Simulation summary

## As2BiMg4O12Sb [Amm2, orthorhombic]
PBEsol results
remark: doubtful: the cell and its end members may not have kept one structure
Mg2BiAsO6–Mg2SbAsO6 mixing energy (Cmcm endmembers as reference): -1.955 meV atom⁻¹

## Zr4GeC2S [P-6m2]
PET-OMat-S (machine-learned potential) results
K0: 146 GPa

## Ga3SbSe4Te2 [Cm, monoclinic]
HSE06 results
mean atomic volume: 30 A^3/atom

## BrPTe [P3m1, trigonal]
r²SCAN+D4 results
reciprocal of the direction-averaged inverse hole effective mass: 0.651 m₀

## ordered Sc0.5In0.5N [C2/m, monoclinic]
r2SCAN results
calculated VBM–CBM gap: 1.8 eV

## As2EuIO4 [P4/mmm, tetragonal]
PBEsol results
mean atomic volume: 16 A^3/atom

## CsCN [Pmmn]
PBEsol results
remark: without LO-TO splitting
maximum zone-center phonon frequency (no LO-TO splitting): 2107 1/cm

## TiCoBi [F-43m]
PBEsol results
effective mass of electrons: 2.04 m₀

## SV [P-6m2, hexagonal]
PBEsol results
remark: without LO-TO splitting
maximum zone-center phonon frequency (no LO-TO splitting): 423 1/cm

## SrCo2As2 [I4/mmm]
HSE06 results
remark: doubtful: it relaxed to a cell whose proportions differ from the given one's by over 8%
calculated VBM–CBM gap: 0.0 eV

## Cd6O8Ti [Fm-3m, cubic]
HSE06 results
calculated lowest direct bandgap: 1.427 eV

## CsHgLiS2 [I-4m2, tetragonal]
HSE06 results
mean atomic volume: 26 A^3/atom